Simulation summary

AlGa5P4Sb2 in No. 25
functional: PBEsol
longitudinal speed of sound in a polycrystal: 5.325 km/s
transverse speed of sound in a polycrystal: 3.069 km/s
elastic Debye temperature: 358.3 K

AgMg2Sc in No. 216
functional: MACE-MPA-0 (machine-learned potential)
longitudinal speed of sound in a polycrystal: 4.885 km/s
transverse speed of sound in a polycrystal: 2.629 km/s
elastic Debye temperature: 318.1 K

AlGa3P2Sb2 in Pm
functional: PET-MAD-S 1.6 (machine-learned potential)
longitudinal speed of sound in a polycrystal: 4.973 km/s
transverse speed of sound in a polycrystal: 2.899 km/s
elastic Debye temperature: 330.3 K

Bi4La4Pd3Pt in No. 215
functional: PBEsol
longitudinal speed of sound in a polycrystal: 3.634 km/s
transverse speed of sound in a polycrystal: 1.918 km/s
elastic Debye temperature: 213.4 K

Br3SbSr3 in No. 221
functional: PET-OMAD-S+D3(BJ) (machine-learned potential)
longitudinal speed of sound in a polycrystal: 3.619 km/s
transverse speed of sound in a polycrystal: 2.061 km/s
elastic Debye temperature: 208.4 K

BaCaZnIn in F-43m
functional: PET-OMat-S (machine-learned potential)
longitudinal speed of sound in a polycrystal: 3.133 km/s
transverse speed of sound in a polycrystal: 1.716 km/s
elastic Debye temperature: 178.7 K

Co3Pt in No. 221
functional: PET-OMat-S (machine-learned potential)
longitudinal speed of sound in a polycrystal: 4.457 km/s
transverse speed of sound in a polycrystal: 2.814 km/s
elastic Debye temperature: 400.8 K

ScB3N4 in P-43m
functional: PET-OMAD-S (machine-learned potential)
longitudinal speed of sound in a polycrystal: 11.12 km/s
transverse speed of sound in a polycrystal: 6.073 km/s
elastic Debye temperature: 1019 K

AlTaTi2 in No. 225
functional: MACE-MPA-0 (machine-learned potential)
longitudinal speed of sound in a polycrystal: 5.653 km/s
transverse speed of sound in a polycrystal: 2.977 km/s
elastic Debye temperature: 392.4 K

Fe4InTi6Zn in No. 139
functional: PBEsol
longitudinal speed of sound in a polycrystal: 6.089 km/s
transverse speed of sound in a polycrystal: 3.217 km/s
elastic Debye temperature: 445.6 K

PdSbTi6 in No. 200
functional: MACE-MPA-0 (machine-learned potential)
longitudinal speed of sound in a polycrystal: 5.870 km/s
transverse speed of sound in a polycrystal: 2.899 km/s
elastic Debye temperature: 378.6 K

MoNbTa in No. 139
functional: PBEsol
longitudinal speed of sound in a polycrystal: 5.095 km/s
transverse speed of sound in a polycrystal: 2.442 km/s
elastic Debye temperature: 319.7 K

Mg2OS5ScW in No. 1
functional: PBEsol
longitudinal speed of sound in a polycrystal: 5.639 km/s
transverse speed of sound in a polycrystal: 3.064 km/s
elastic Debye temperature: 388.4 K

Ba3Cl8Sr in No. 221
functional: PBEsol
longitudinal speed of sound in a polycrystal: 3.843 km/s
transverse speed of sound in a polycrystal: 1.942 km/s
elastic Debye temperature: 207.5 K

GaIrSrTi in No. 216
functional: SevenNet-l3i5 (machine-learned potential)
longitudinal speed of sound in a polycrystal: 4.176 km/s
transverse speed of sound in a polycrystal: 1.852 km/s
elastic Debye temperature: 238.4 K

AgAu2In2Ni3 in No. 21
functional: PBEsol
longitudinal speed of sound in a polycrystal: 3.930 km/s
transverse speed of sound in a polycrystal: 1.531 km/s
elastic Debye temperature: 209.0 K

CrBiO4 in C2/c
functional: PBEsol
remark: doubtful: it relaxed to a cell whose proportions differ from the given one's by over 8%
longitudinal speed of sound in a polycrystal: 5.112 km/s
transverse speed of sound in a polycrystal: 2.410 km/s
elastic Debye temperature: 348.1 K

AgMgNiSc in No. 216
functional: PET-OMat-S (machine-learned potential)
longitudinal speed of sound in a polycrystal: 4.590 km/s
transverse speed of sound in a polycrystal: 2.162 km/s
elastic Debye temperature: 281.0 K

NbVW in No. 74
functional: PBEsol
longitudinal speed of sound in a polycrystal: 5.551 km/s
transverse speed of sound in a polycrystal: 2.789 km/s
elastic Debye temperature: 370.1 K

CrMo3 in No. 223
functional: PET-OMAD-S (machine-learned potential)
longitudinal speed of sound in a polycrystal: 6.274 km/s
transverse speed of sound in a polycrystal: 3.119 km/s
elastic Debye temperature: 426.9 K

Fe3Pd2Pt in No. 65
functional: PBEsol
longitudinal speed of sound in a polycrystal: 5.270 km/s
transverse speed of sound in a polycrystal: 2.814 km/s
elastic Debye temperature: 395.3 K

CaMgRh2N2 in Fmmm
functional: PBEsol
longitudinal speed of sound in a polycrystal: 5.785 km/s
transverse speed of sound in a polycrystal: 2.906 km/s
elastic Debye temperature: 401.1 K

S3SeSr4 in No. 221
functional: PBEsol
longitudinal speed of sound in a polycrystal: 4.894 km/s
transverse speed of sound in a polycrystal: 2.887 km/s
elastic Debye temperature: 315.5 K

CaLaZnIn in F-43m
functional: MACE-MPA-0 (machine-learned potential)
longitudinal speed of sound in a polycrystal: 3.763 km/s
transverse speed of sound in a polycrystal: 2.161 km/s
elastic Debye temperature: 236.0 K